Task: estimate the PBEsol (partly with r²SCAN force constants) + T-matrix and Boltzmann transport result for interstitial Li in MgO (Fm-3m) (charge +1, no free-carrier scattering) (remark: the same calculation in r2SCAN missed its lab check on dopants that give free carriers; the defect's scattering is probably a little low).
Answer: 300 K lattice thermal conductivity at a defect density of 1E17 cm-3 54.2 W/(m·K), lattice thermal conductivity at room temperature for a defect concentration of 1 × 10¹⁸ cm⁻³ 54.0 W/(m·K), lattice thermal conductivity κl (300 K, 1e19 defects/cm³) 52.4 W/(m·K), κph (T = 300 K, N_def = 1 × 10²⁰ cm⁻³) 42.0 W/(m·K) and phonon heat conductivity for 1 × 10²¹ defects per cubic centimeter at room temperature 22.0 W/(m·K)

Q: What does HSE06 (partly with r²SCAN force constants) + T-matrix and Boltzmann transport give for tin substituting for silicon (SnSi) in beta-Si3N4 (1E20 defects/cm3 of charge -2, Sn shifted off its lattice site (interstitial-like, adjacent vacancy), no phonon scattering by carriers, direction-averaged) (remark: the same calculation in r2SCAN missed its lab check on dopants that give free carriers; the defect's scattering is probably a little low; this method makes the pure crystal's conductivity far too high)?
A: The κL (300 K, boundary MFP 20 nm) is 15.9 W/(m·K), the κL (300 K, boundary MFP 100 nm) is 27.4 W/(m·K) and the κL (300 K, boundary MFP 1000 nm) is 40.8 W/(m·K).

Q: What does PBEsol (partly with r²SCAN force constants) + T-matrix and Boltzmann transport give for Pt on Si's site in diamond cubic Si (Fd-3m) (charge +1, 1 unpaired electron, no free-carrier scattering) (remark: the same calculation in r2SCAN missed its lab check on dopants that give free carriers; leaves out scattering by the defect's spin or reorientation; rough, as its electronic state depends on the k-points)?
A: The 300 K lattice thermal conductivity at a defect density of 1E17 cm-3 is 128 W/(m·K), the lattice thermal conductivity at room temperature for a defect concentration of 1 × 10¹⁸ cm⁻³ is 114 W/(m·K), the lattice thermal conductivity κl (300 K, 1e19 defects/cm³) is 81.6 W/(m·K) and the κph (T = 300 K, N_def = 1 × 10²⁰ cm⁻³) is 37.3 W/(m·K).

Q: What does PBEsol (partly with r²SCAN force constants) + T-matrix and Boltzmann transport give for cerium substituting for aluminum (CeAl) in α-Al2O3 (R-3c) (q = +1, defect density 1×10²⁰ cm⁻³, without phonon-carrier scattering, orientational average) (remark: the same calculation in r2SCAN missed its lab check on dopants that give free carriers; the defect's scattering is probably a little low; may not be converged in the phonon mesh)?
A: The lattice thermal conductivity κL at room temperature including only the force-constant perturbation of the defect is 28.3 W/(m·K).

Q: What does r²SCAN + T-matrix and Boltzmann transport give for Ge on C's site in 4H-SiC (P63mc) (4H polytype, hexagonal (h) C site, charge +1, 1 unpaired electron, no free-carrier scattering, 1e20 defects/cm³, averaged over directions) (remark: this method missed its lab check on dopants that give free carriers; the defect's scattering is probably a little low; leaves out scattering by the defect's spin or reorientation; rough, as its electronic state depends on the k-points)?
A: The lattice thermal conductivity κL at room temperature including only the force-constant perturbation of the defect is 199 W/(m·K).

Q: What does PBEsol (partly with r²SCAN force constants) + T-matrix and Boltzmann transport give for Pd on C's site in C (Fd-3m) (charge -1, 3 unpaired electrons, no free-carrier scattering, 1e20 defects/cm³) (remark: the same calculation in r2SCAN missed its lab check on dopants that give free carriers; leaves out scattering by the defect's spin or reorientation; from a small supercell, whose images affect the defect strongly)?
A: The κL (300 K, boundary MFP 20 nm) is 63.7 W/(m·K), the κL (300 K, boundary MFP 100 nm) is 172 W/(m·K) and the κL (300 K, boundary MFP 1000 nm) is 324 W/(m·K).

Q: What does HSE06 (partly with r²SCAN force constants) + T-matrix and Boltzmann transport give for carbon substituting for gallium (CGa) in beta-Ga2O3 (C2/m) (Ga(tet) site, q = +1, relaxed off-site C, no scattering by free carriers, isotropic average) (remark: the same calculation in r2SCAN missed its lab check on dopants that give free carriers; the defect's scattering is probably a little low)?
A: The 300 K lattice thermal conductivity at a defect density of 1E17 cm-3 is 16.2 W/(m·K), the lattice thermal conductivity at room temperature for a defect concentration of 1 × 10¹⁸ cm⁻³ is 16.2 W/(m·K), the lattice thermal conductivity κl (300 K, 1e19 defects/cm³) is 15.8 W/(m·K), the κph (T = 300 K, N_def = 1 × 10²⁰ cm⁻³) is 13.1 W/(m·K) and the phonon heat conductivity for 1 × 10²¹ defects per cubic centimeter at room temperature is 7.17 W/(m·K).

Q: What does PBEsol (partly with r²SCAN force constants) + T-matrix and Boltzmann transport give for tantalum substituting for indium (TaIn) in zinc-blende InP (neutral charge state, spin moment 2 μB, defect density 1×10²⁰ cm⁻³) (remark: the same calculation in r2SCAN missed its lab check; leaves out scattering by the defect's spin or reorientation; from a small supercell, whose images affect the defect strongly)?
A: The κL (300 K, boundary MFP 20 nm) is 3.95 W/(m·K), the κL (300 K, boundary MFP 100 nm) is 9.10 W/(m·K) and the κL (300 K, boundary MFP 1000 nm) is 18.7 W/(m·K).

Q: What does HSE06 (partly with r²SCAN force constants) + T-matrix and Boltzmann transport give for interstitial magnesium (Mg_i) in c-BP (net charge +2 per defect, number density 1 x 10^20/cm^3, scattering by free charge carriers excluded) (remark: the same calculation in r2SCAN missed its lab check on dopants that give free carriers; from a small supercell, whose images affect the defect strongly)?
A: The κL (300 K, boundary MFP 20 nm) is 26.0 W/(m·K), the κL (300 K, boundary MFP 100 nm) is 60.3 W/(m·K) and the κL (300 K, boundary MFP 1000 nm) is 133 W/(m·K).

Task: estimate the PBEsol (partly with r²SCAN force constants) + T-matrix and Boltzmann transport result for interstitial nickel (Ni_i) in wurtzite AlN (charge state +2, 2 unpaired electrons, free-carrier scattering neglected, defect concentration 1 × 10²⁰ cm⁻³) (remark: the same calculation in r2SCAN missed its lab check on dopants that give free carriers; the defect's scattering is probably a little low; leaves out scattering by the defect's spin or reorientation).
Answer: lattice thermal conductivity perpendicular to the c axis at room temperature 141 W/(m·K) and c-axis lattice thermal conductivity κL at room temperature 130 W/(m·K)

Q: What does PBEsol (partly with r²SCAN force constants) + T-matrix and Boltzmann transport give for Se on Ge's site in diamond-cubic Ge (Fd-3m) (charge +1, 1 unpaired electron, no free-carrier scattering) (remark: the same calculation in r2SCAN missed its lab check on dopants that give free carriers; leaves out scattering by the defect's spin or reorientation; from a small supercell, whose images affect the defect strongly; the host's gap nearly or wholly closes in this functional; sensitive to a small gap between the defect's levels)?
A: The 300 K lattice thermal conductivity at a defect density of 1E17 cm-3 is 49.9 W/(m·K), the lattice thermal conductivity at room temperature for a defect concentration of 1 × 10¹⁸ cm⁻³ is 49.6 W/(m·K), the lattice thermal conductivity κl (300 K, 1e19 defects/cm³) is 47.1 W/(m·K), the κph (T = 300 K, N_def = 1 × 10²⁰ cm⁻³) is 35.0 W/(m·K) and the phonon heat conductivity for 1 × 10²¹ defects per cubic centimeter at room temperature is 15.5 W/(m·K).

Q: What does HSE06 (partly with r²SCAN force constants) + T-matrix and Boltzmann transport give for C on Zn's site in wurtzite ZnO (P63mc) (charge +2, C relaxed off the site, no free-carrier scattering, 1e20 defects/cm³, averaged over directions) (remark: the same calculation in r2SCAN missed its lab check on dopants that give free carriers; the defect's scattering is probably a little low; rough, as an atom is too loosely held to be harmonic)?
A: The κL (300 K, boundary MFP 20 nm) is 7.04 W/(m·K), the κL (300 K, boundary MFP 100 nm) is 9.97 W/(m·K) and the κL (300 K, boundary MFP 1000 nm) is 12.5 W/(m·K).

Task: estimate the HSE06 (partly with r²SCAN force constants) + T-matrix and Boltzmann transport result for iron substituting for boron (FeB) in c-BN (net charge +1 per defect, number density 1 x 10^20/cm^3, scattering by free charge carriers excluded) (remark: the same calculation in r2SCAN missed its lab check on dopants that give free carriers; the defect's scattering is probably a little low; from a small supercell, whose images affect the defect strongly).
Answer: κL (300 K, boundary MFP 20 nm) 58.4 W/(m·K), κL (300 K, boundary MFP 100 nm) 143 W/(m·K) and κL (300 K, boundary MFP 1000 nm) 251 W/(m·K)

Q: What does PBEsol (partly with r²SCAN force constants) + T-matrix and Boltzmann transport give for magnesium substituting for gallium (MgGa) in GaInZnO4 (R3m) (ordered approximant, net defect charge -1 e, 1×10²⁶ defects/m³, e-ph scattering omitted) (remark: the same calculation in r2SCAN missed its lab check on dopants that give free carriers; the defect's scattering is probably a little low; the real, disordered material conducts heat much less well)?
A: The lattice thermal conductivity perpendicular to the c axis at room temperature is 24.4 W/(m·K) and the c-axis lattice thermal conductivity κL at room temperature is 18.1 W/(m·K).

Q: What does PBEsol (partly with r²SCAN force constants) + T-matrix and Boltzmann transport give for interstitial iron (Fe_i) in zinc-blende GeSi (F-43m) (ordered supercell, q = 0, 2 unpaired spins, defect density 1e20 cm⁻³) (remark: the same calculation in r2SCAN missed its lab check; leaves out scattering by the defect's spin or reorientation; from a small supercell, whose images affect the defect strongly; the real, disordered material conducts heat much less well)?
A: The κL (300 K, boundary MFP 20 nm) is 8.06 W/(m·K), the κL (300 K, boundary MFP 100 nm) is 17.9 W/(m·K) and the κL (300 K, boundary MFP 1000 nm) is 35.6 W/(m·K).

Task: estimate the HSE06 (partly with r²SCAN force constants) + T-matrix and Boltzmann transport result for tungsten substituting for gallium (WGa) in wurtzite GaN (q = +3, defect density 1×10²⁰ cm⁻³, without phonon-carrier scattering, orientational average) (remark: the same calculation in r2SCAN missed its lab check on dopants that give free carriers; the defect's scattering is probably a little low; from a small supercell, whose images affect the defect strongly).
Answer: lattice thermal conductivity κL at room temperature including only the force-constant perturbation of the defect 130 W/(m·K)

Q: What does r²SCAN + T-matrix and Boltzmann transport give for germanium substituting for gallium (GeGa) in zinc-blende GaSb (F-43m) (net charge +1 per defect, number density 1 x 10^20/cm^3, scattering by free charge carriers excluded) (remark: this method missed its lab check on dopants that give free carriers; the defect's scattering is probably a little low; the change in the bonds probably reaches beyond the atoms calculated)?
A: The lattice thermal conductivity κL at room temperature including only the force-constant perturbation of the defect is 34.2 W/(m·K).

Task: estimate the HSE06 (partly with r²SCAN force constants) + T-matrix and Boltzmann transport result for carbon substituting for gallium (CGa) in zinc-blende GaAs (net charge -1 per defect, number density 1 x 10^20/cm^3, scattering by free charge carriers excluded) (remark: the same calculation in r2SCAN missed its lab check on dopants that give free carriers; from a small supercell, whose images affect the defect strongly; the force constants are rough).
Answer: κ_lat at room temperature with the defects modeled as pure mass disorder 38.2 W/(m·K)

Q: What does PBEsol (partly with r²SCAN force constants) + T-matrix and Boltzmann transport give for yttrium substituting for gallium (YGa) in zinc-blende GaP (F-43m) (neutral defects at 1e20 cm⁻³) (remark: the same calculation in r2SCAN missed its lab check; from a small supercell, whose images affect the defect strongly)?
A: The κL (300 K, boundary MFP 20 nm) is 6.03 W/(m·K), the κL (300 K, boundary MFP 100 nm) is 11.7 W/(m·K) and the κL (300 K, boundary MFP 1000 nm) is 18.9 W/(m·K).

Task: estimate the HSE06 (partly with r²SCAN force constants) + T-matrix and Boltzmann transport result for interstitial hydrogen (H_i) in zinc-blende AlAs (net charge +1 per defect, number density 1 x 10^20/cm^3, scattering by free charge carriers excluded) (remark: the same calculation in r2SCAN missed its lab check on dopants that give free carriers; the defect's scattering is probably a little low; rough, as an atom is too loosely held to be harmonic).
Answer: κL (300 K, boundary MFP 20 nm) 7.24 W/(m·K), κL (300 K, boundary MFP 100 nm) 15.1 W/(m·K) and κL (300 K, boundary MFP 1000 nm) 24.4 W/(m·K)